DFT results

formula  space group  case  functional  result
BGaInSb3 (100)  Imm2  6.2 Å film  r²SCAN  average nearest-neighbor distance ⟨dNN⟩ 2.521 Å; height difference between the highest and lowest nuclei in the film 4.947 Å; shortest nearest-neighbor distance 2.247 Å
ordered Zr0.75Ti0.25N (100)  I4/mmm  6.7 Å film  r²SCAN  average nearest-neighbor distance ⟨dNN⟩ 2.180 Å; height difference between the highest and lowest nuclei in the film 4.661 Å; shortest nearest-neighbor distance 2.026 Å
MoPd5 (10-10)  P-62m  12.4 Å film  r²SCAN  average nearest-neighbor distance ⟨dNN⟩ 2.708 Å; height difference between the highest and lowest nuclei in the film 11.00 Å; shortest nearest-neighbor distance 2.662 Å
GaInLaY (110)  P4mm  10.4 Å film  r²SCAN  average nearest-neighbor distance ⟨dNN⟩ 3.159 Å; height difference between the highest and lowest nuclei in the film 8.192 Å; shortest nearest-neighbor distance 3.058 Å
RhCu5  C2/m  (010) surface, 7.3 Å film  r²SCAN  average nearest-neighbor distance ⟨dNN⟩ 2.499 Å; height difference between the highest and lowest nuclei in the film 5.479 Å; shortest nearest-neighbor distance 2.486 Å
Ti4Pd4Au3  I4/mmm  (101) surface, 9.9 Å film  r²SCAN  average nearest-neighbor distance ⟨dNN⟩ 2.618 Å; height difference between the highest and lowest nuclei in the film 9.076 Å; shortest nearest-neighbor distance 2.502 Å
CaNbO4 (110)  P-1  7.5 Å film  r²SCAN  average nearest-neighbor distance ⟨dNN⟩ 1.875 Å; height difference between the highest and lowest nuclei in the film 6.077 Å; shortest nearest-neighbor distance 1.452 Å
CN3Nb3W (11-20)  P3m1  4.4 Å film  r²SCAN  average nearest-neighbor distance ⟨dNN⟩ 2.092 Å; height difference between the highest and lowest nuclei in the film 2.856 Å; shortest nearest-neighbor distance 2.030 Å
Zr8Au  I4/mmm  (001) surface, 8.4 Å film  r²SCAN  average nearest-neighbor distance ⟨dNN⟩ 2.993 Å; height difference between the highest and lowest nuclei in the film 6.490 Å; shortest nearest-neighbor distance 2.935 Å
Al2BaGe2 (100)  I4/mmm  6.4 Å film  GGA-PBEsol  average nearest-neighbor distance ⟨dNN⟩ 2.718 Å; height difference between the highest and lowest nuclei in the film 4.519 Å; shortest nearest-neighbor distance 2.517 Å
TeY5  -  (110) slab, about 13 Å thick, with La for the outermost Y  GGA-PBEsol  average nearest-neighbor distance ⟨dNN⟩ 3.245 Å; out-of-plane distance between the outermost atoms 11.26 Å; distance from a substituent to the closest unsubstituted atom of the slab 3.211 Å
YAsSe  Pnma  (010) surface, 9.6 Å film  GGA-PBEsol  average nearest-neighbor distance ⟨dNN⟩ 2.760 Å; height difference between the highest and lowest nuclei in the film 7.981 Å; shortest nearest-neighbor distance 2.632 Å